Calculated properties

Sm-type Y in R-3m by r2SCAN → interband ε2 at 3 eV 11, interband ε2 at 5 eV 3.4
BaMgIn6 in #123 by r2SCAN → interband ε2 at 3 eV 12, interband ε2 at 5 eV 3.0
SrIr4SnP2 in P4/mmm by r2SCAN → interband ε2 at 3 eV 17, interband ε2 at 5 eV 7.5
BaPdPtGe2 in #119 by r2SCAN → interband ε2 at 3 eV 6.1, interband ε2 at 5 eV 6.3
Y2Pt4Al3Ge in #115 by r2SCAN → interband ε2 at 0.5 eV 78, interband ε2 at 0.75 eV 59, interband ε2 at 1 eV 46, interband ε2 at 1.25 eV 33, interband ε2 at 1.5 eV 22, interband ε2 at 2 eV 12
Mg3Pt4Cu in #123 by r2SCAN → interband ε2 at 3 eV 11, interband ε2 at 5 eV 6.3
CaYGaGe in #38 by r2SCAN → interband ε2 at 3 eV 14, interband ε2 at 5 eV 8.0
HfFe3Ge2 in P63/mmc by r2SCAN → interband ε2 at 0.5 eV 88, interband ε2 at 0.75 eV 46, interband ε2 at 1 eV 31, interband ε2 at 1.25 eV 26, interband ε2 at 1.5 eV 29, interband ε2 at 2 eV 21